Cs₃RbAg₂P₂ in Pm, no. 6 / SevenNet-l3i5 (machine-learned potential) (remark: without LO-TO splitting) / highest phonon wavenumber at q = 0 (without LO–TO splitting): 283 cm⁻¹
CoBiS in Pmn2₁, no. 31, +2.25% biaxial (010) strain at constant perpendicular cell length / SevenNet-l3i5 (machine-learned potential) (remark: without LO-TO splitting) / highest phonon wavenumber at q = 0 (without LO–TO splitting): 236 cm⁻¹
SrHg₂As₂ in R3̄m, no. 166 / optB88-vdW (remark: without LO-TO splitting) / highest phonon wavenumber at q = 0 (without LO–TO splitting): 149 cm⁻¹
Cu3PS4 in Pmn21, +1.6% biaxial strain in the (001) plane / DFT (r2SCAN) (remark: without LO-TO splitting) / highest phonon wavenumber at q = 0 (without LO–TO splitting): 485 cm⁻¹ [measured: unstrained Cu3PS4 (Pmn21): highest zone-centre phonon 539 cm⁻¹ (298 K, A' mode, IR and Raman)]
SrMgMnPt2 in I-4m2 / hybrid DFT (HSE06) (remark: not the ground state; without LO-TO splitting) / highest phonon wavenumber at q = 0 (without LO–TO splitting): 266 cm⁻¹
Ba₃SrTa₂O₉ in P3̄m1, no. 164, ε_biax = -1.2% in the (101̄0) plane / DFT (r2SCAN) (remark: without LO-TO splitting) / highest phonon wavenumber at q = 0 (without LO–TO splitting): 848 cm⁻¹
LiO₂Cl in Cmcm, no. 63, under an applied pressure of 3 GPa / BEEF-vdW (remark: without LO-TO splitting) / highest phonon wavenumber at q = 0 (without LO–TO splitting): 808 cm⁻¹
ZnTiF₆ (zinc hexafluorotitanate) in Fm3̄m, no. 225 / hybrid DFT (HSE06) (remark: without LO-TO splitting) / highest phonon wavenumber at q = 0 (without LO–TO splitting): 687 cm⁻¹
Au4CuIn in P3m1 / DFT-PBEsol (remark: without LO-TO splitting) / highest phonon wavenumber at q = 0 (without LO–TO splitting): 206 cm⁻¹
Ir2RhZn in I-4m2 / DFT-PBEsol (remark: without LO-TO splitting) / highest phonon wavenumber at q = 0 (without LO–TO splitting): 240 cm⁻¹
CaF2-type nickel disilicide, ε_biax = +2% in the (001) plane / DFT (r2SCAN) (remark: without LO-TO splitting) / highest phonon wavenumber at q = 0 (without LO–TO splitting): 362 cm⁻¹
RbZn4P2Bi in R-3m / PET-MAD-S 1.6 (machine-learned potential) (remark: without LO-TO splitting) / highest phonon wavenumber at q = 0 (without LO–TO splitting): 318 cm⁻¹
ScNb₂Mn₃ in P4/mmm, no. 123, under an applied pressure of 2 GPa / MACE-MPA-0 (machine-learned potential) (remark: without LO-TO splitting) / highest phonon wavenumber at q = 0 (without LO–TO splitting): 238 cm⁻¹
InGa₄P₂As₃ in R3m, no. 160, under an applied pressure of 3 GPa / hybrid DFT (HSE06) (remark: without LO-TO splitting) / highest phonon wavenumber at q = 0 (without LO–TO splitting): 394 cm⁻¹
PbZn₃Se₂Te₂ in R3m, no. 160, cell parameters taken from HgZn₃Se₂Te₂ / PET-OMat-S (machine-learned potential) (remark: without LO-TO splitting) / highest phonon wavenumber at q = 0 (without LO–TO splitting): 217 cm⁻¹
CaMo2O4 in I41/amd / DFT (r2SCAN) (remark: without LO-TO splitting) / highest phonon wavenumber at q = 0 (without LO–TO splitting): 598 cm⁻¹
GeS2 in I-42d / PET-OMat-S (machine-learned potential) (remark: without LO-TO splitting) / highest phonon wavenumber at q = 0 (without LO–TO splitting): 383 cm⁻¹
Ag₂GaAlO₄ in Pnnm, no. 58 / DFT (r2SCAN) (remark: without LO-TO splitting) / highest phonon wavenumber at q = 0 (without LO–TO splitting): 732 cm⁻¹
MoSiGe in P3212, at 9 GPa / PET-OMat-S+D3(BJ) (machine-learned potential) (remark: without LO-TO splitting) / highest phonon wavenumber at q = 0 (without LO–TO splitting): 392 cm⁻¹
Si₃Ge₇ in R3m, no. 160, +2% biaxial (0001) strain at constant perpendicular cell length / Tersoff (force field) (remark: without LO-TO splitting) / highest phonon wavenumber at q = 0 (without LO–TO splitting): 463 cm⁻¹
Zr₂S₂SeTe in P3m1, no. 156 / HSE06+D3(BJ) (remark: without LO-TO splitting) / highest phonon wavenumber at q = 0 (without LO–TO splitting): 340 cm⁻¹
MgHg₃S₂Se₂ in R3m, no. 160, cell parameters taken from MgCd₃S₂Se₂ / MACE-MPA-0 (machine-learned potential) (remark: without LO-TO splitting) / highest phonon wavenumber at q = 0 (without LO–TO splitting): 282 cm⁻¹
Hg₂Zn₂STe₃ in Pm, no. 6, under an applied pressure of 4 GPa / Stillinger-Weber (force field) (remark: without LO-TO splitting) / highest phonon wavenumber at q = 0 (without LO–TO splitting): 418 cm⁻¹
Mg3Mn3Se4Te2 in P3m1 / PET-OMat-S (machine-learned potential) (remark: not the ground state; without LO-TO splitting) / highest phonon wavenumber at q = 0 (without LO–TO splitting): 284 cm⁻¹